DFT results

GeBiSbTe4 (R3m, #160), neutral Sb monovacancy (V_Sb), simulation box of 28 atoms by rev-vdW-DF2 -> mean outward shift of the defect site's first shell of neighbours -0.030 Å, largest shift of a host atom 0.243 Å
ScGe2NbO8 (I-4, #82), neutral Nb antisite on the Ge site (Nb_Ge) (site 2 of 2), simulation box of 24 atoms by DFT (PBEsol) -> mean outward shift of the defect site's first shell of neighbours 0.094 Å, largest shift of a host atom 0.187 Å
OsSe2 (Pa-3), neutral Os-on-Se antisite, 24-atom cell by r2SCAN meta-GGA -> mean outward shift of the defect site's first shell of neighbours -0.072 Å, largest shift of a host atom 0.095 Å
WMo3Se2Te6 (Pm, #6), neutral Se antisite on the Te site (Se_Te) (site 1 of 6), simulation box of 24 atoms by r²SCAN+rVV10 -> mean outward shift of the defect site's first shell of neighbours -0.050 Å, largest shift of a host atom 0.054 Å
hafnium zirconium carbide (HfZrC2) (R-3m, #166), neutral Hf monovacancy (V_Hf), simulation box of 28 atoms by r2SCAN meta-GGA -> mean outward shift of the defect site's first shell of neighbours 0.133 Å, largest shift of a host atom 0.134 Å
CrVSe2Te2 (P-6m2, #187), neutral Te antisite on the Cr site (Te_Cr), simulation box of 24 atoms by rev-vdW-DF2 -> mean outward shift of the defect site's first shell of neighbours 0.214 Å, largest shift of a host atom 0.216 Å
Ti-Nb-Re-Ir compound Ti4NbReIr2 (R-3m, #166), neutral Re monovacancy (V_Re), simulation box of 32 atoms by DFT-LDA -> mean outward shift of the defect site's first shell of neighbours -0.045 Å, largest shift of a host atom 0.064 Å
Zn2SSe (R3m, #160), neutral Se antisite on the S site (Se_S) (site 2 of 2), simulation box of 32 atoms by r2SCAN meta-GGA -> mean outward shift of the defect site's first shell of neighbours 0.078 Å, largest shift of a host atom 0.104 Å
yttrium indium gallium nitride (YIn2Ga9N12) (P1, #1), neutral Ga monovacancy (V_Ga) (site 4 of 9), simulation box of 24 atoms by DFT (PBE) -> mean outward shift of the defect site's first shell of neighbours 0.146 Å, largest shift of a host atom 0.276 Å
Si7C5Ge2 (P1), neutral Ge vacancy (site 1 of 2), 28-atom cell by DFT (PBE) -> mean outward shift of the defect site's first shell of neighbours -0.257 Å, largest shift of a host atom 0.366 Å
rock-salt TiN (Fm-3m), neutral N vacancy, 32-atom cell by DFT (PBEsol) -> mean outward shift of the defect site's first shell of neighbours 0.086 Å, largest shift of a host atom 0.086 Å
TaMoS4 (P-6m2), neutral Mo vacancy, 24-atom cell by PBE+D3(BJ) -> mean outward shift of the defect site's first shell of neighbours 0.039 Å, largest shift of a host atom 0.057 Å
sudburyite (PdSb) (P6_3/mmc, #194), neutral Pd monovacancy (V_Pd), simulation box of 32 atoms by DFT (PBEsol) -> mean outward shift of the defect site's first shell of neighbours -0.058 Å, largest shift of a host atom 0.123 Å
SiGe (P3m1, #156), neutral Ge antisite on the Si site (Ge_Si), simulation box of 36 atoms by DFT-LDA -> mean outward shift of the defect site's first shell of neighbours 0.036 Å, largest shift of a host atom 0.042 Å
platinum nickel silicide (PtNiSi2) (P4mm, #99), neutral Si monovacancy (V_Si) (next to 2 Ni, 4 Pt and 4 Si), simulation box of 32 atoms by DFT (PBEsol) -> mean outward shift of the defect site's first shell of neighbours -0.046 Å, largest shift of a host atom 0.194 Å
Ga2Al2N3As (P3m1), neutral Ga-on-As antisite, 32-atom cell by DFT (PBE) -> mean outward shift of the defect site's first shell of neighbours -0.042 Å, largest shift of a host atom 0.145 Å
HfTiSe2Te2 (P3m1, #156), neutral Hf antisite on the Ti site (Hf_Ti), simulation box of 24 atoms by r²SCAN+D3(BJ) -> mean outward shift of the defect site's first shell of neighbours 0.066 Å, largest shift of a host atom 0.078 Å
sodium silver selenide (NaAgSe) (P4/nmm, #129), neutral Ag antisite on the Na site (Ag_Na), simulation box of 24 atoms by r2SCAN meta-GGA -> mean outward shift of the defect site's first shell of neighbours -0.039 Å, largest shift of a host atom 0.120 Å
Ga4Al2P5Sb (P1, #1), neutral Ga monovacancy (V_Ga) (site 2 of 4), simulation box of 24 atoms by DFT (PBEsol) -> mean outward shift of the defect site's first shell of neighbours -0.135 Å, largest shift of a host atom 0.187 Å
Ti (Fm-3m), neutral Ti vacancy, 27-atom cell by r2SCAN meta-GGA -> mean outward shift of the defect site's first shell of neighbours 0.063 Å, largest shift of a host atom 0.063 Å
α-V2O5 (Pmmn), neutral V vacancy, 28-atom cell by DFT (PBEsol) -> mean outward shift of the defect site's first shell of neighbours -0.254 Å, largest shift of a host atom 1.631 Å
Ag-Li-Ga compound Ag3Li3Ga2 (P-6m2, #187), neutral Ga monovacancy (V_Ga) (site 1 of 2), simulation box of 24 atoms by DFT (PBEsol) -> mean outward shift of the defect site's first shell of neighbours -0.021 Å, largest shift of a host atom 0.078 Å
Ta3CN2 (R32, #155), neutral C monovacancy (V_C), simulation box of 24 atoms by r2SCAN meta-GGA -> mean outward shift of the defect site's first shell of neighbours 0.024 Å, largest shift of a host atom 0.027 Å
cesium iridium platinum fluoride (Cs4IrPtF12) (P-3m1, #164), neutral Cs monovacancy (V_Cs) (site 2 of 2), simulation box of 36 atoms by DFT (PBE) -> mean outward shift of the defect site's first shell of neighbours 0.102 Å, largest shift of a host atom 0.652 Å